| Crystal | Symmetry | Theory | Optimally tuned short-range exact-exchange fraction [%] | Spread of the Wannier function used for tuning [Å²] |
|---|---|---|---|---|
| La$_4$O$_4$Se$_3$ | No. 38 | an optimally tuned hybrid (PBE-based) | 29.9 | 2.66 |
| AgBiSeS | No. 36 | an optimally tuned hybrid (PBE-based) | 23.1 | 3.58 |
| ScInBr$_6$ | No. 146 | an optimally tuned hybrid (PBE-based) | 41.4 | 1.75 |
| LiMg3GaO5 | Cm | an optimally tuned hybrid (PBE-based) | 31.6 | 0.90 |
| Al5AsO9 | Cmc21 | an optimally tuned hybrid (PBE-based) | 35.9 | 0.90 |
| Hg$_2$InSe$_3$I | No. 4 | an optimally tuned hybrid (PBE-based) | 38.4 | 2.41 |
| LuIn$_4$P$_5$S$_{20}$ | No. 5 | an optimally tuned hybrid (PBE-based) | 33.0 | 2.07 |
| ordered CsBr$_{1.5}$Cl$_{1.5}$ | No. 11 | an optimally tuned hybrid (PBE-based) | 41.5 | 7.53 |
| TlCuPdSe5 | P21/m | an optimally tuned hybrid (PBE-based) | 20.1 | 3.39 |
| PbCuSeF | No. 129 | an optimally tuned hybrid (PBE-based) | 24.2 | 4.11 |
| Cs$_2$TiGe$_3$O$_9$ | No. 155 | an optimally tuned hybrid (PBE-based) | 26.5 | 1.00 |
| cubic strontium magnesium tungstate | - | an optimally tuned hybrid (PBE-based) | 24.8 | 1.20 |
| pyrite-type cadmium peroxide | - | an optimally tuned hybrid (PBE-based) | 24.9 | 0.89 |
| Li2GeI4 | Fmm2 | an optimally tuned hybrid (PBE-based) | 40.7 | 2.40 |
| LiInH$_4$ | No. 88 | an optimally tuned hybrid (PBE-based) | 37.1 | 1.57 |
| Rb$_6$(TeO$_3$)TeF$_2$ | No. 160 | an optimally tuned hybrid (PBE-based) | 39.6 | 3.72 |
| Ta2Ni3S8 | Pbam | an optimally tuned hybrid (PBE-based) | 20.2 | 2.39 |
| Ga$_2$GeO$_5$ | No. 2 | an optimally tuned hybrid (PBE-based) | 28.0 | 0.91 |
| LuCl$_3$ (lutetium chloride) | No. 194 | an optimally tuned hybrid (PBE-based) | 43.8 | 1.38 |
| BiI$_2$Cl | No. 71 | an optimally tuned hybrid (PBE-based) | 35.9 | 2.34 |
| K$_2$SeS$_2$ | No. 36 | an optimally tuned hybrid (PBE-based) | 34.1 | 3.85 |
| NaAgNb$_2$O$_6$ | No. 146 | an optimally tuned hybrid (PBE-based) | 42.1 | 0.72 |
| KNaSe$_2$S | No. 4 | an optimally tuned hybrid (PBE-based) | 34.5 | 4.29 |
| AlGeSe | No. 166 | an optimally tuned hybrid (PBE-based) | 35.4 | 2.37 |
| 3R-ZIS | - | an optimally tuned hybrid (PBE-based) | 32.5 | 2.28 |
| CuSiPS | Pca21 | an optimally tuned hybrid (PBE-based) | 21.8 | 6.29 |
| CsHgCl3 | P4/mbm | an optimally tuned hybrid (PBE-based) | 42.0 | 1.33 |
| LiBeAs | No. 129 | an optimally tuned hybrid (PBE-based) | 26.8 | 3.17 |
| InSeI (indium selenoiodide) | No. 160 | an optimally tuned hybrid (PBE-based) | 43.5 | 2.37 |
| ZnGaBO4 | I-4 | an optimally tuned hybrid (PBE-based) | 30.9 | 0.84 |
| orthorhombic InCsSBr2 | Cmce, #64 | an optimally tuned hybrid (PBE-based) | 29.6 | 2.19 |
| HgCrO4 | Cmcm | an optimally tuned hybrid (PBE-based) | 15.9 | 1.04 |